First-principles data

tetragonal Ba2In3Ga4Sn (P-4m2), neutral indium antisite on the gallium site (site 3 of 3), 30-atom host supercell / r2SCAN / average outward displacement of the defect's nearest neighbors 0.101 Å / displacement d_max of the most displaced host atom 0.120 Å
MgCd3O4 (Cmmm), neutral Mg vacancy, 32-atom cell / r2SCAN / average outward displacement of the defect's nearest neighbors 0.252 Å / displacement d_max of the most displaced host atom 0.254 Å
orthorhombic ordered Zr1.5Ti1.5Au (Pmm2), neutral zirconium antisite on the gold site (site 1 of 2), 32-atom host supercell / r2SCAN / average outward displacement of the defect's nearest neighbors 0.038 Å / displacement d_max of the most displaced host atom 0.094 Å
tetragonal CaMg6VO8 (P4/mmm), neutral vacant oxygen site (next to 5 Mg and 1 V), 32-atom host supercell / r2SCAN / average outward displacement of the defect's nearest neighbors 0.005 Å / displacement d_max of the most displaced host atom 0.103 Å
monoclinic ordered YSc0.5In0.5N2 (C2/m), neutral vacant yttrium site (site 2 of 2), 32-atom host supercell / r2SCAN / average outward displacement of the defect's nearest neighbors 0.154 Å / displacement d_max of the most displaced host atom 0.210 Å
tetragonal Fe4TiSi3 (P4/mmm), neutral vacant silicon site (site 3 of 3), 32-atom host supercell / r2SCAN / average outward displacement of the defect's nearest neighbors 0.018 Å / displacement d_max of the most displaced host atom 0.071 Å
tetragonal MoPtNi2 (I4/mmm), neutral vacant nickel site, 32-atom host supercell / r2SCAN / average outward displacement of the defect's nearest neighbors -0.025 Å / displacement d_max of the most displaced host atom 0.070 Å
IrSn4 (C2/m), neutral Sn vacancy, 30-atom cell / r2SCAN / average outward displacement of the defect's nearest neighbors 0.203 Å / displacement d_max of the most displaced host atom 0.282 Å
Sc2TiGa9 (P4/mmm), neutral Ti-on-Ga antisite (site 3 of 4), 24-atom cell / r2SCAN / average outward displacement of the defect's nearest neighbors -0.035 Å / displacement d_max of the most displaced host atom 0.072 Å
trigonal Ta2NbWS8 (P3m1), neutral vacant tungsten site, 48-atom host supercell / r²SCAN+rVV10 / average outward displacement of the defect's nearest neighbors 0.074 Å / displacement d_max of the most displaced host atom 0.115 Å
monoclinic LaTl2BiSe4 (P2/m), neutral bismuth antisite on the thallium site (site 1 of 2), 32-atom host supercell / r2SCAN / average outward displacement of the defect's nearest neighbors -0.205 Å / displacement d_max of the most displaced host atom 0.230 Å
Pb3SnSe2Te2 (P4mm), neutral Te vacancy (next to 6 Pb), 32-atom cell / r²SCAN+rVV10 / average outward displacement of the defect's nearest neighbors -0.160 Å / displacement d_max of the most displaced host atom 0.301 Å
tetragonal SrMgAl3 (I-4m2), neutral vacant magnesium site, 45-atom host supercell / r2SCAN / average outward displacement of the defect's nearest neighbors -0.427 Å / displacement d_max of the most displaced host atom 0.431 Å
triclinic Zr2Pd3Te10 (P-1), neutral vacant tellurium site (site 5 of 5), 30-atom host supercell / rVV10 / average outward displacement of the defect's nearest neighbors 0.143 Å / displacement d_max of the most displaced host atom 1.152 Å
rhombohedral LaBi2AlO6 (R3), neutral vacant bismuth site (site 1 of 2), 30-atom host supercell / r2SCAN / average outward displacement of the defect's nearest neighbors 0.191 Å / displacement d_max of the most displaced host atom 0.386 Å
cubic TiW2 (Fd-3m), neutral titanium antisite on the tungsten site, 24-atom host supercell / r2SCAN / average outward displacement of the defect's nearest neighbors 0.003 Å / displacement d_max of the most displaced host atom 0.011 Å